Calculated properties

DFT (r2SCAN) predicts that Zr3Mn (Immm, No. 71) has a V/N of 21.4 Å³ per atom.
DFT (r2SCAN) gives Sr3Ta2O8 (R-3m, No. 166) a pressure coefficient of the band gap dE_g/dP of 37.6 meV/GPa, a calculated band gap volume deformation potential of -2.96 eV, a calculated volume deformation potential of the minimum direct band gap of -2.69 eV and a bulk modulus −V(∂P/∂V) of 78.6 GPa.
DFT (r2SCAN) predicts that Sr2MgGa3Sn4 (P-4m2, No. 115) has a total DOS at the Fermi energy calculated with SOC of 0.30 per eV per atom.
DFT (r2SCAN) gives MgFeRh4Ga2 (P4/mmm, No. 123) an interband ε_2 at 3 eV of 17 and an interband ε_2 at 5 eV of 5.9.
DFT (r2SCAN) predicts that La2Co5Zn12 (R-3m, No. 166) has a N(E_F) of 0.44 per eV per atom.
DFT (r2SCAN) predicts that Pd7Cu2 (P-31m, No. 162) has an interband ε_2 at 0.5 eV of 78, an interband ε_2 at 0.75 eV of 51, an interband ε_2 at 1 eV of 37, an interband ε_2 at 1.25 eV of 29, an interband ε_2 at 1.5 eV of 25 and an interband ε_2 at 2 eV of 17.
r²SCAN+rVV10 shifted to the HSE06 gap predicts that C10H10N2O4 (P2_1/c, No. 14) has a threshold energy for direct absorption of 1 per micrometer of 3.79 eV, a calculated excess of the optical onset over the energy gap of 0.37 eV, a threshold energy for direct absorption of 10 per micrometer of 4.13 eV, a direct-transition absorption coefficient α(589 nm) of 0.00 per μm and a limiting efficiency of a 0.5-micrometre-thick solar cell based on the direct absorption spectrum of 0.5 %.
DFT (r2SCAN) predicts that Sc3Ni3Zn (Cmcm, No. 63) has a real permittivity ε′ at 633 nm of -1.5 and an imaginary part of the dielectric function at 633 nm of 19.